DFT results

tetragonal HfN<sub>3</sub>Zr<sub>2</sub>(0 0 1) slab (space group I4/mmm), 20.6 Å thick film
functional: DFT-LDA
remark: doubtful: it includes the strain energy of another functional's geometry
surface energy: 1.86 J/m2

hexagonal MoN<sub>2</sub>Ti(11-20) slab (space group P-6m2), 7.2 Å thick film
functional: DFT (PBEsol)
mean distance to the nearest neighbour: 2.025 Å
distance between the film's outermost nuclei: 5.734 Å
shortest distance between two atoms: 1.933 Å

tetragonal ordered W<sub>0.5</sub>Mo<sub>0.5</sub>Ge<sub>0.5</sub>Si<sub>1.5</sub> (space group P4mm), W<sub>Si</sub>[0] (next to 4 Ge, 4 Mo, 1 Si and 1 W), 24 atoms per supercell, pure elements as reference
functional: DFT-LDA
formation energy: 3.73 eV

orthorhombic ordered PdGe<sub>0.5</sub>Si<sub>0.5</sub>(1 0 0) slab (space group Pmn2<sub>1</sub>), 3.5 Å thick film
functional: PET-OMat-S (machine-learned potential)
surface energy: 0.98 J/m2

tetragonal CGe<sub>2</sub>Si<sub>3</sub> (space group I-4m2), Vac<sub>C</sub>[0], 30-atom supercell
functional: GFN1-xTB (tight binding)
density of states within about 0.4 eV of the Fermi level: 0.330 states/eV per atom

monoclinic ordered Zr<sub>0.4</sub>Ti<sub>0.6</sub> (space group Cm), Vac<sub>Ti</sub>[0] (site 4 of 6), 30-atom cell, Ti-rich growth conditions
functional: MACE-MPA-0 (machine-learned potential)
formation energy: 1.91 eV

monoclinic ordered Hf<sub>0.2</sub>Zr<sub>0.4</sub>Ti<sub>0.4</sub>N (space group C2/m)
functional: MACE-MPA-0 (machine-learned potential)
bulk modulus: 257 GPa

tetragonal CaMgO<sub>2</sub> (space group P4/mmm)
functional: DFT (PBE)
density: 3.309 g/cm³
mean distance to the nearest neighbour: 2.293 Å
mean distance from Ca to its 6 nearest neighbours: 2.295 Å
mean distance from Mg to its 6 nearest neighbours: 2.295 Å